DFT results

| crystal | symmetry | theory | result |
|---|---|---|---|
| CuGa2Se3Cl | Cm | r2SCAN+rVV10 | enthalpy of formation -0.7 eV/atom |
| Ca<sub>2</sub>Au<sub>2</sub>In | P4/mbm, #127 | r²SCAN | B<sub>0</sub> 57 GPa |
| Li<sub>2</sub>ZnSiO<sub>4</sub> | Pc, #7 | r²SCAN | density ρ 3.50 g/cm³; E<sub>compound</sub> − E<sub>competing</sub> phases -39 meV per atom; cohesive energy E<sub>c</sub> 5.08 eV/atom |
| Zr<sub>2</sub>ON<sub>2</sub> | Fddd, #70 | r²SCAN | net spin moment 0.0 Bohr magnetons per atom |
| Li3EuMoN4 | I222 | r²SCAN | V/N 12 Å^3/atom |
| K6Ir2O7 | C2/m | r²SCAN | enthalpy of formation -1.4 eV/atom |
| Si2N3H | Cmc21 | HSE | calculated E<sub>g</sub> 6.6 eV |
| Ba<sub>2</sub>VO<sub>4</sub> | I4/mmm, #139 | HSE | highest magnetic moment on any atom 0.77 μ_B; μ_0M_s 0.00 T; min(E<sub>non</sub>-FM) − E<sub>FM</sub> -45 meV per magnetic atom |
| V<sub>3</sub>O<sub>5</sub>(OH) | Cm, #8 | r2SCAN+U+rVV10 | net spin moment 0.4 Bohr magnetons per atom |
| LiTiO<sub>2</sub> | I4<sub>1</sub>/amd, #141 | r²SCAN | calculated E<sub>g</sub> 0.0 eV |
| SrSc<sub>2</sub>Pt<sub>3</sub> | P6/mmm, #191 | r²SCAN | net spin moment 0.0 Bohr magnetons per atom |
| Pt<sub>8</sub>Cu<sub>5</sub>Al<sub>2</sub> | I-4, #82 | r²SCAN | V/N 14 Å^3/atom |